formula	symmetry	system	functional	result
orthorhombic Ca4AgCuN2	Amm2	-	PBEsol	atomic volume 19.1 Å³ per atom
Hf2CrB6	P6/mmm	(10-10) surface, 9.2 Å film	r²SCAN	density of states within about 0.2 eV of the Fermi energy 0.328 states/eV per atom; spin polarization ratio near the Fermi energy -1.52 %; max. atomic spin moment m_s 1.920 μ_B
orthorhombic ZrMoN2(010) slab	Pnma	d_slab = 6.1 Å	PET-MAD-S 1.6 (machine-learned potential)	E_surf 2.47 J/m²
ScPdGa	-	(001) film, approx. thickness 8 Å, In instead of the outermost Ga	LDA	density of states within about 0.2 eV of the Fermi energy 0.900 states/eV per atom